{"formula": "tetragonal Pd2AuCu", "sg": "P4/mmm, No. 123", "xc": "MACE-MPA-0 (machine-learned potential)", "C44 [GPa]": 85.02, "νH": 0.358, "longitudinal sound velocity vl (polycrystalline) [km s⁻¹]": 3.977, "polycrystalline transverse sound velocity [km s⁻¹]": 1.871, "Debye characteristic temperature from elastic data [K]": 252.3}
{"formula": "tetragonal SrInAlTe4", "sg": "P4/nbm, No. 125", "xc": "PET-MAD-S 1.6 (machine-learned potential)", "C44 [GPa]": 14.55, "νH": 0.256, "longitudinal sound velocity vl (polycrystalline) [km s⁻¹]": 3.003, "polycrystalline transverse sound velocity [km s⁻¹]": 1.719, "Debye characteristic temperature from elastic data [K]": 173.0}
{"formula": "V4Cr", "sg": "R-3m", "xc": "MACE-MPA-0 (machine-learned potential)", "C44 [GPa]": 79.59, "νH": 0.389, "longitudinal sound velocity vl (polycrystalline) [km s⁻¹]": 6.622, "polycrystalline transverse sound velocity [km s⁻¹]": 2.819, "Debye characteristic temperature from elastic data [K]": 404.6}
{"formula": "rhombohedral Ba2PtAl2", "sg": "R-3m, No. 166", "xc": "MACE-MPA-0 (machine-learned potential)", "C44 [GPa]": 0.45, "νH": 0.297}